Calculated properties

1. bixbyite indium oxide (space group Ia-3), Ir<sub>In</sub> center, charge +2, spin 1, on the In site with 6 O at a mean 2.18 Å, about Ci symmetry, nucleus: Ir with 6 O at 1.90 to 2.02 Å, part of the defect and with the most spin: HSE06 (remark: transition-metal guests' couplings missed their lab check; much of the isotropic part may be the PAW potential's error; the PAW potential made test molecules' isotropic parts too large; the orbital term is left out, and may be large; the isotropic part lacks core polarization; in a test radical the isotropic part was over 25% off the all-electron value) iridium-193 hyperfine tensor eigenvalue closest to zero -50.9 MHz, intermediate-magnitude principal component of the Ir-193 HFC tensor -81.9 MHz, ¹⁹³Ir A-tensor principal component of greatest magnitude -83.0 MHz